Calculated properties

At the r2SCAN ΔSCF on r2SCAN+rVV10 geometries level, a C atom (in C4H10GaO3; bonded to 2 H, C and Ga; one of 2 alike) of the adsorbed product of the step O-GaEt2* + O3 → O-GaEt(CH2CH2-OOOH)* (earlier: GaEt3 binds at O-H and loses Et as C2H6) on hydroxylated α-cristobalite SiO2(101) (single silanols, 4.9 OH/nm²) (coverage 0.61 per nm²) (remark: not checked against measurements; the product may have lower forms) shows a C 1s CLS relative to C bonded to 2 H, C and Ga in gas-phase TEGa of -0.09 eV, an initial-state contribution to the C 1s core-level shift relative to C bonded to 2 H, C and Ga in gas-phase GaEt3 of 0.51 eV and a final-state (screening) part of the C 1s shift (relative to C bonded to 2 H, C and Ga in gaseous GaEt3) of -0.60 eV.